First-principles data

r²SCAN+SOC run on 1T'-tantalum ditelluride [C2/m], Sn substitutional on Te (site 1 of 3), 8.33% Sn finished: average DOS within approximately ±0.4 eV of the Fermi level = 0.475 states/eV per atom
HSE12 run on Pt4SSe6Te [P1], Sb substitutional on S, 1 in 4 finished: average DOS within approximately ±0.4 eV of the Fermi level = 0.086 states/eV per atom
PBEsol run on SrCa2YPt [P4/mmm], neutral Y vacancy, 30-atom cell finished: average DOS within approximately ±0.4 eV of the Fermi level = 0.873 states/eV per atom
mBEEF run on Ru2CoCu2Al5 [P4mm], neutral Co-on-Cu antisite defect (next to 8 Al, 5 Cu and 1 Ru), 40-atom cell finished: average DOS within approximately ±0.4 eV of the Fermi level = 0.403 states/eV per atom, near-EF spin polarization = -6.65 %